{"formula": "Au2CuSbSe4", "sg": "I-4", "xc": "HSE", "formation energy [eV per atom]": -0.1}